{"compound": "interstitial H at the Σ11 (113)[1-10] symmetric tilt grain boundary in L12 Al3Sc", "system": "solute coverage of 1.81 nm⁻²", "method": "DFT-r2SCAN", "closest H-Al approach [angstrom]": 1.74, "closest H-Sc approach [angstrom]": 1.86, "Bader charge q_B of the H impurity [e]": -0.87, "grain boundary expansion relative to the clean boundary, measured along the boundary normal [angstrom]": 0.04}